Computed values

We ran r2SCAN with HSE06 band edges on CaTc on amorphous HfO2 (remark: a learned potential made the glass; doubtful) and found that its hole Schottky barrier is 4.63 eV.

We ran r2SCAN+rVV10 with HSE06 band edges on P63/mmc Ta2AlC(0001) on R-3m Bi2Se3(0001) (remark: this method failed a lab check: a barrier's change between two metals on one substrate) and found that its hole Schottky barrier is 0.943 eV.

When NbN(100) [Fm$\bar{3}$m] on a PbTe(100) [Fm$\bar{3}$m] substrate, lattice match 2 is calculated with r2SCAN+rVV10 with HSE06 band edges (remark: this method failed a lab check: a barrier's change between two metals on one substrate), the hole Schottky barrier is 0.949 eV.

When the interface between a-Sc$_{0.8}$Zr$_{0.2}$O$_{1.6}$ and 4H-SiC is calculated with r2SCAN with hybrid band edges (remark: a learned potential made the glass), the barrier height for holes going from 4H-SiC to Sc$_{0.8}$Zr$_{0.2}$O$_{1.6}$ is 2.18 eV.

When the interface between Al$_{3}$Pt and a-Al$_{2}$O$_{3}$ is calculated with r2SCAN with HSE06 band edges (remark: a learned potential made the glass; doubtful), the hole Schottky barrier is 4.68 eV.

When the interface between Pd$_{3}$Co and a-ZrO$_{2}$ is calculated with r2SCAN with HSE06 band edges (remark: a learned potential made the glass; doubtful), the hole Schottky barrier is 3.10 eV.

When the interface between FeSr and a-Al$_{2}$O$_{3}$ is calculated with r2SCAN with HSE06 band edges (remark: a learned potential made the glass; doubtful), the hole Schottky barrier is 5.08 eV.

We ran r2SCAN with HSE06 band edges on the interface between ReRh and a-Al$_{2}$O$_{3}$ (remark: a learned potential made the glass; doubtful) and found that its hole Schottky barrier is 3.74 eV.

We ran r2SCAN with hybrid band edges on the interface between a-Al$_{0.5}$B$_{0.5}$O$_{0.33}$N$_{0.78}$ and GaN (remark: a learned potential made the glass) and found that its barrier height for holes going from GaN to Al$_{0.5}$B$_{0.5}$O$_{0.33}$N$_{0.78}$ is -0.454 eV.

When the interface between Ti$_{3}$In and a-Al$_{2}$O$_{3}$ is calculated with r2SCAN with HSE06 band edges (remark: a learned potential made the glass; doubtful), the hole Schottky barrier is 4.56 eV.

When the interface between Au$_{3}$Hf and a-Al$_{2}$O$_{3}$ is calculated with r2SCAN with HSE06 band edges (remark: a learned potential made the glass; doubtful), the hole Schottky barrier is 4.01 eV.

We ran r2SCAN with HSE06 band edges on Ru3Rh on amorphous HfSiO4 (remark: a learned potential made the glass; doubtful) and found that its hole Schottky barrier is 4.00 eV.

We ran r2SCAN with HSE06 band edges on the interface between BeIn and a-HfO$_{2}$ (remark: a learned potential made the glass; doubtful) and found that its hole Schottky barrier is 4.24 eV.

When amorphous Ta0.9Al0.1O2.4 on 4H-SiC is calculated with r2SCAN with hybrid band edges (remark: a learned potential made the glass), the barrier height for holes going from 4H-SiC to Ta$_{0.9}$Al$_{0.1}$O$_{2.4}$ is 2.37 eV.

We ran r2SCAN with HSE06 band edges on the interface between Au and a-HfO$_{2}$ (remark: a learned potential made the glass; doubtful) and found that its hole Schottky barrier is 2.95 eV.

When Ta$_{2}$C(01$\bar{1}$1) [P$\bar{3}$m1] on a Bi$_{2}$O$_{2}$Te(103) [I4/mmm] substrate is calculated with r2SCAN+rVV10 with HSE06 band edges (remark: this method failed a lab check: a barrier's change between two metals on one substrate), the hole Schottky barrier is 0.676 eV.

We ran r2SCAN with HSE06 band edges on the interface between CaZr and a-ZrO$_{2}$ (remark: a learned potential made the glass; doubtful) and found that its hole Schottky barrier is 4.32 eV.

We ran r2SCAN with HSE06 band edges on the interface between MgPd and a-ZrO$_{2}$ (remark: a learned potential made the glass; doubtful) and found that its hole Schottky barrier is 4.31 eV.

We ran r2SCAN with HSE06 band edges on the interface between Pt$_{3}$Ti and a-Al$_{2}$O$_{3}$ (remark: a learned potential made the glass; doubtful) and found that its hole Schottky barrier is 3.49 eV.

We ran r2SCAN with HSE06 band edges on the interface between Zn$_{3}$Sn and a-HfSiO$_{4}$ (remark: a learned potential made the glass; doubtful) and found that its hole Schottky barrier is 4.46 eV.

We ran r2SCAN with HSE06 band edges on the interface between Al$_{3}$Ta and a-ZrO$_{2}$ (remark: a learned potential made the glass; doubtful) and found that its hole Schottky barrier is 4.26 eV.

When the interface between BaMn and a-Al$_{2}$O$_{3}$ is calculated with r2SCAN with HSE06 band edges (remark: a learned potential made the glass; doubtful), the hole Schottky barrier is 5.06 eV.

When the interface between Mo$_{3}$Ti and a-HfO$_{2}$ is calculated with r2SCAN with HSE06 band edges (remark: a learned potential made the glass; doubtful), the hole Schottky barrier is 4.08 eV.

When BaIn on amorphous Al2O3 is calculated with r2SCAN with HSE06 band edges (remark: a learned potential made the glass; doubtful), the hole Schottky barrier is 5.04 eV.